Calculated properties

According to r2SCAN meta-GGA, LiScHfS4 (Imma) has a number of 3d electrons per scandium atom in filled states of 1.6, a number of 5d electrons per hafnium atom in filled states of 2.5, a number of 3p electrons per sulfur atom in filled states of 4.8 and a band center ε_3p − E_VBM of occupied S states of -2.09 eV.

At the r2SCAN meta-GGA level, Sc6Co5Al7 (P63/mcm) shows a number of 3d electrons per scandium atom in filled states of 1.9, a centre of gravity of the occupied Sc 3d states with respect to the Fermi energy of -1.69 eV, a number of 3d electrons per cobalt atom in filled states of 7.9, a centre of gravity of the occupied Co 3d states with respect to the Fermi energy of -1.61 eV, a number of 3p electrons per aluminum atom in filled states of 2.6 and a centre of gravity of the occupied Al 3p states with respect to the Fermi energy of -2.86 eV.

According to r2SCAN meta-GGA, AuTi3C (P21/m, #11) has a number of 3d electrons per titanium atom in filled states of 2.8, a centre of gravity of the occupied Ti 3d states with respect to the Fermi energy of -2.02 eV, a number of 5d electrons per gold atom in filled states of 9.5, a centre of gravity of the occupied Au 5d states with respect to the Fermi energy of -5.31 eV, a number of 2p electrons per carbon atom in filled states of 3.4 and a centre of gravity of the occupied C 2p states with respect to the Fermi energy of -3.68 eV.

At the r2SCAN meta-GGA level, SnGa2In3Ba5 (P-6m2, #187) shows a number of 5p electrons per tin atom in filled states of 4.2 and a centre of gravity of the occupied Sn 5p states with respect to the Fermi energy of -0.85 eV.